First-principles data

Crystal, Symmetry, Case, Functional, Remark, Result
α-PbO2-structured TiO2 with 2 Al replacing Ti and 1 vacant O site for every 12 formula units, -, "one special quasirandom structure, stress-free", DFT (LDA), the same calculation in r2SCAN+rVV10 missed its lab check; these methods wrongly put other TiO2 phases below rutile; the α-PbO2-type cell's phonons weren't tested, energy relative to the rutile phase 0.3 meV per formula unit
Pt, Fm-3m, "1/2⟨110⟩ 60° dislocation, Burgers vector 1/2⟨110⟩, line along ⟨110⟩, glide plane (111), dipole array with cores 22 Å apart", DFT-PBEsol, not checked against measurements, lowest change in an atom's Voronoi volume from the bulk (at the core) -1.8 %; highest change in an atom's Voronoi volume from the bulk (at the core) 7.8 %; width holding 25% to 75% of the edge component's slip 7.7 Å
bare Co(0001) substrate, -, "ordered monolayer of the phosphonic acid C4H11O3P (R-PO(OH)2 → RPO3* + H2, R = butyl), surface density 3.81 molecules per nm², 1 in each cell", BEEF-vdW on rev-vdW-DF2 geometries, this kind of calculation missed its lab check; such changes were mostly too negative, change in work function on coating -0.61 eV
delta-ZnCl2 (100), -, "reaction Zn(PMe3)* + 2 Cl* → Zn vacancy + ZnCl2(PMe3)(g) at a top Zn atom (originally bonded to 4 Cl), surface area of 1.82 nm² per cell", HSE06-D3(BJ)//r2SCAN+rVV10, not checked against measurements, desorption energy of the etch product 2.63 eV
gaseous Ir(acac)(C4H6)⁻, -, "doublet, anion of: (acetylacetonato)(butadiene)iridium", ωB97X-D3(BJ), -, zero-point energy 5.420 eV
iridium (Ir), "Fm-3m, No. 225", "freestanding (110) thin film (t = 0.68 nm), 5-atomic-layer slab, ordered O adsorption on the top side at a coverage of 9.5 × 10¹⁴ atoms/cm²", DFT (r2SCAN), "not checked against measurements; for the clean film: magnetic here, unlike the bulk, perhaps spuriously", "adsorption energy per O atom (against ½ O2, negative if bound, without zero-point energy) -1.89 eV"
the gas-phase reaction LaCl3(C2H4) → LaCl3 + C2H4, -, -, ωB97M(2)//PBE0-D3(BJ), not checked against measurements, bond dissociation enthalpy at 298 K 63.5 kJ/mol
clean β-Si3N4(0001) surface, -, "etch step CH3F(g) → CH3 (on 1 N) + F (on 1 Si) (CH3F breaking its C-F bond), simulation cell of 1.50 nm²", rev-vdW-DF2//r2SCAN+rVV10, "not checked against measurements; the surface is metastable, as it has a lower form", adsorption energy before reaction (negative if bound) -1.01 eV; reaction energy (from the separated reactants to the product) -4.19 eV
amorphous oxide with a metal composition of In:Ga:Zn = 10:1:1, -, "Zn atom (bonded to 4 O; to 5 O without the defect; 2.43 Å from the defect) at an O vacancy holding one H (charge +1; as H on metal; the missing O was bonded to 3 In and 1 Zn; nearest metals In at 2.1 Å, In at 2.2 Å, Zn at 2.4 Å, In at 2.8 Å and In at 3.4 Å)", DFT (r2SCAN), such values missed their lab check; a learned potential made the glass, quadrupole coupling C_Q of ⁶⁷Zn 29.8 MHz; field-gradient asymmetry η 0.17
bare Mo(110), -, "reaction MoO2Br2 → MoOBr2* + O* at a full inhibitor layer of acetylacetone (enol) (bound by Hacac → C5H7O2* + ½ H2; 3.3 per nm²), 1.54 nm² cell, gas at 10 Pa", transition-state theory on r2SCAN+rVV10, "not checked against measurements; from a constrained structure, not a true saddle; the top may be a constrained point on the way into the layer; with estimated vibrations", log10 of the reverse rate constant in s⁻¹ (400 °C) 2.8
H-terminated GaN(0001), -, "reaction H(g) + H* → H2(g) (abstraction by a radical) at a surface Ga atom, H coverage of 3/4 monolayer, surface supercell of 1.05 nm²", rev-vdW-DF2//r2SCAN+rVV10, r2SCAN+rVV10 missed its lab check on barriers; no saddle was found, "overall barrier (largest rise from any state to a later one, desorption included) 0.17 eV"
bixbyite In2O3(111) with a bridging hydroxyl coverage of 3.4 OH/nm², -, "reaction O-H* + SiMe3(NMe2) → O-SiMe3* + HNMe2 (first ligand exchange), A = 1.78 nm² per surface cell", rev-vdW-DF2//r2SCAN+rVV10, r2SCAN+rVV10 missed its lab check on barriers; a lower path may exist; the saddle may be that of another motion, "activation barrier (from the adsorbed state) 0.78 eV; transition-state energy (relative to the separated reactants) -0.10 eV; reverse barrier (from the adsorbed products) 0.59 eV; overall barrier (largest rise from any state to a later one, desorption included) 0.78 eV"
"MeOH adsorbed on hydroxylated β-Ga2O3(010), with 5.8 terminal OH and 5.8 bridging OH per nm²", -, "coverage 0.73 per nm², intact", HSE06-D3//r2SCAN+rVV10, not checked against measurements, adsorption energy (negative if bound) -0.91 eV
YAG (yttrium aluminum garnet), -, "Zn-for-Al substitution, substituting at Wyckoff site 24d with 4 O around it at a mean 1.77 Å, best-case growth environment for doping, Zn and Al chemical potentials -2.19 and -6.85 eV versus their elemental reservoirs", r2SCAN with HSE06 band edges + a polaron self-interaction correction, not checked against measurements, formation energy with Fermi level at valence band top (charge 0) 1.67 eV
atomic O adsorbed on Al-terminated RuAl(100) precovered with 14.0 O per nm², -, 1.07 nm² cell, rev-vdW-DF2, the surface itself rearranges; the layer rearranges into a lower form than its reference; may include a further rebuilding of the surface, shortest bond from adsorbate O to surface Al 1.88 Å; shortest bond from adsorbate O to surface Ru 2.29 Å
the reaction CH3O* → HCHO* + H* on Mo/N-terminated β-Mo2N(001), -, -, harmonic transition-state theory on rev-vdW-DF2, this method missed its lab check on barriers, "log10 of the forward rate constant in s⁻¹ (200 °C) 5.8; log10 of the forward rate constant in s⁻¹ (300 °C) 6.9; log10 of the forward rate constant in s⁻¹ (400 °C) 7.7; log10 of the backward rate constant in s⁻¹ (300 °C, per site at unit coverages) 2.6"
"reaction of gaseous NbCl5 with 13/8 Si2H6(g) to give solid NbSi2, 5/4 SiCl4(g) and 39/8 H2(g)", -, -, CCSD(T) with measured sublimation enthalpies and rev-vdW-DF2's formation energy of the solid, -, reaction enthalpy at 298 K -3.96 eV
single interstitial Re atom in a-Ta36Si14N50, -, "atom relaxed after insertion at the largest voids, unweighted mean over sites", RPBE on r2SCAN geometries, the same calculation in r2SCAN missed its lab check; a learned potential made the glass; the electronic state varies in some hops; the glass settled further at some sites; single hops understate the barrier to diffusion, barrier of the easiest single hop 1.57 eV; solution energy at the easiest hop's saddle (against bulk Re) 2.59 eV
"fluorinated wurtzite ZnO(10-10), with 11.9 F per nm²", -, "reaction Zn* + 2 F* + 2 CF3COOH(g) → Zn vacancy + Zn(CF3COO)2(g) + 2 HF(g) at a top Zn atom (originally bonded to 4 F and 1 O), 1.34 nm² cell", HSE06-D3(BJ)//r2SCAN+rVV10, "r2SCAN+rVV10 missed its lab check on which materials etch; the surface is metastable, as it has a lower form", overall reaction energy per atom removed 2.11 eV
reaction CH2CHC* → CHCHC* + H* on Si-terminated ZrSi2(021) (axes c < a < b), -, -, rev-vdW-DF2, not checked against measurements, reaction energy (each species adsorbed separately) -0.52 eV
short-circuited Al(111)/wurtzite Al0.67Sc0.33N(0001)/Al(111) capacitor, -, "8 cation planes thick, ordered alloy with zigzag chains of the rarer cation, fcc Al strained to fit the film, abrupt single-domain model, with 1/3 H added for each outermost cation at its top interface, polarized away from the top interface", LDA on r2SCAN+rVV10 geometries, not checked against measurements; an electrode reconstructed; an electrode reconstructed in the reference capacitor, shift of the top interface's electron barrier from the stoichiometric interface's 0.05 eV
gas-phase reaction AsH2(vinyl) → AsH3 + C2H2, -, -, r2SCAN-D4//PBE0-D3(BJ), not checked against measurements, reaction enthalpy at 298 K 154.9 kJ/mol
gaseous La(iPr-fmd), -, "name: (N,N'-diisopropylformamidinato)lanthanum", ωB97M-V//ωB97X-D3(BJ), not checked against measurements; a ground state's spin is unsure, vertical ionization energy 4.61 eV; adiabatic ionization energy (the cation is rearranged) 4.60 eV; vertical electron affinity 0.04 eV; adiabatic electron affinity 0.19 eV
NbCuTe2, "P21/m, No. 11", "structure optimized with r2SCAN, axes chosen so that c > a > b", r2SCAN + Boltzmann transport with a constant mean free path, "this method missed its lab check; the bands' parts of the mean Hall coefficient nearly cancel, so unequal scattering could change even its sign; so anisotropic that a polycrystal's value can lie far from the mean", apparent carrier density from the size of the mean Hall coefficient at 295 K 2.50 ×10²² cm⁻³; Hall mobility at 295 K per nm of mean free path 0.615 cm²/(V s)